At the DFT-r2SCAN level, an α-distrontium diphosphate(100) slab (top layer O (out of SrO), then P, 2 O, O, Sr (out of SrO), 2 O, Sr, PO, PO, Sr, 2 O and SrO) shows a surface energy per unit area of 0.90 J/m2.
At the DFT-r2SCAN level, the (10-11) surface of SrAuAl4Ge2 [R-3m] (ending in half a plane of Sr over Al) shows a surface energy per unit area of 1.05 J/m2.
According to DFT-r2SCAN, a distrontium divanadate(11-1) slab [C2/m, No. 12] (top layer 2 O, then V) has a surface energy per unit area of 0.66 J/m2.
At the DFT-r2SCAN level, a TaW$_{7}$(211) slab [Im-3m, No. 229] (top layer half a layer of W, then TaW$_{3}$) shows a surface energy per unit area of 3.88 J/m2.